Simulation summary

Task: estimate the r2SCAN result for Ti3Te in I-4.
Answer: DOS at the Fermi level (SOC included) 0.70 per eV per atom